Computed values

Calculations on an In atom (neighbours O at 2.04, 2.06, 2.13, 2.20 and 2.23 Å; nearest metal Ga at 2.86 Å; 3.81 Å from the defect) at an O vacancy (charge +1; the missing O was bonded to 2 In and 2 Ga; nearest metals Ga at 1.9 Å, In at 2.1 Å, Ga at 2.5 Å, In at 2.6 Å and Ga at 3.4 Å) in low-density amorphous InGaZnO$_{4}$ (5.53 g/cm³) with LAK on r2SCAN geometries (remark: not checked against measurements; a learned potential made the glass; the isotropic part lacks core polarization; this form is never the stable one in HSE06) yield an isotropic ¹¹⁵In hyperfine coupling of 39.8 MHz, a principal ¹¹⁵In hyperfine value (smallest in size) of 39.0 MHz, a principal ¹¹⁵In hyperfine value (middle in size) of 39.2 MHz and a principal ¹¹⁵In hyperfine value (largest in size) of 41.2 MHz.
Calculations on an In atom (neighbours O at 2.04, 2.09, 2.12, 2.14 and 2.31 Å; nearest metal Zn at 2.92 Å; 4.61 Å from the defect) at an O vacancy (charge +1; the missing O was bonded to 2 Ga and 1 Zn; nearest metals Ga at 1.7 Å, Ga at 2.2 Å, Ga at 3.1 Å, Zn at 3.3 Å and Zn at 3.4 Å) in a-In–Ga–Zn–O with cation ratio In:Ga:Zn = 1:1:2 with LAK on r2SCAN geometries (remark: not checked against measurements; a learned potential made the glass; the isotropic part lacks core polarization; this form is never the stable one in HSE06) yield an isotropic ¹¹⁵In hyperfine coupling of 158 MHz, a principal ¹¹⁵In hyperfine value (smallest in size) of 154 MHz, a principal ¹¹⁵In hyperfine value (middle in size) of 155 MHz and a principal ¹¹⁵In hyperfine value (largest in size) of 164 MHz.
Calculations on an In atom (neighbours O at 2.09, 2.11, 2.16, 2.18 and 2.20 Å; nearest metal In at 3.22 Å; 4.87 Å from the defect) at an O vacancy (charge +1; the missing O was bonded to 3 In; nearest metals In at 1.9 Å, In at 2.2 Å, In at 2.3 Å, Ga at 3.0 Å and Zn at 3.1 Å) in a-In–Ga–Zn–O with cation ratio In:Ga:Zn = 4:2:3 with LAK on r2SCAN geometries (remark: not checked against measurements; a learned potential made the glass; it may ionize in a larger cell; the isotropic part lacks core polarization; this form is never the stable one in HSE06) yield an isotropic ¹¹⁵In hyperfine coupling of 109 MHz, a principal ¹¹⁵In hyperfine value (smallest in size) of 104 MHz, a principal ¹¹⁵In hyperfine value (middle in size) of 105 MHz and a principal ¹¹⁵In hyperfine value (largest in size) of 116 MHz.
Calculations on an In atom (neighbours O at 2.07, 2.11, 2.13, 2.16 and 2.20 Å; nearest metal Zn at 2.97 Å; 4.69 Å from the defect) at an O vacancy (charge +1; the missing O was bonded to 2 Ga and 1 Zn; nearest metals Zn at 1.8 Å, Ga at 1.8 Å, Ga at 2.9 Å, Ga at 3.2 Å and Ga at 3.2 Å) in a-In–Ga–Zn–O with cation ratio In:Ga:Zn = 1:2:1 with r2SCAN (remark: not checked against measurements; a learned potential made the glass; this method's Ga and In couplings were 30 to 70% too small in two measured radicals; the isotropic part lacks core polarization; this form is never the stable one in HSE06) yield an isotropic ¹¹⁵In hyperfine coupling of 56.7 MHz, a principal ¹¹⁵In hyperfine value (smallest in size) of 53.5 MHz, a principal ¹¹⁵In hyperfine value (middle in size) of 53.9 MHz and a principal ¹¹⁵In hyperfine value (largest in size) of 62.6 MHz.
With LAK on r2SCAN geometries, we obtain for an In atom (neighbours O at 2.10, 2.12, 2.13, 2.20, 2.21 and 2.60 Å; nearest metal Ga at 2.92 Å; 4.95 Å from the defect) at an O vacancy (charge +1; the missing O was bonded to 1 In, 1 Ga and 1 Zn; nearest metals Ga at 1.9 Å, Zn at 2.1 Å, Zn at 2.6 Å, In at 3.0 Å and Ga at 3.7 Å) in amorphous In-Ga-Zn oxide (In:Ga:Zn = 2:1:2) (remark: not checked against measurements; a learned potential made the glass; the isotropic part lacks core polarization; this form is never the stable one in HSE06) an isotropic ¹¹⁵In hyperfine coupling of 96.0 MHz, a principal ¹¹⁵In hyperfine value (smallest in size) of 89.0 MHz, a principal ¹¹⁵In hyperfine value (middle in size) of 89.0 MHz and a principal ¹¹⁵In hyperfine value (largest in size) of 109 MHz.